At the PBE0-D3(BJ)//ωB97X-D3(BJ) level, the gas-phase dissociative ionization e⁻ + SiH2(OMe)2 → SiH2(OMe) + OCH3⁺ (rearranged) + 2 e⁻ (remark: not checked against measurements) shows a thermochemical onset at 0 K of 12.09 eV.
According to CCSD(T)//ωB97X-D3(BJ), the gas-phase ion-pair formation e⁻ + InMe(NH2) → In(NH2)⁺ + CH3⁻ + e⁻ (remark: not checked against measurements) has a thermochemical onset at 0 K of 8.61 eV.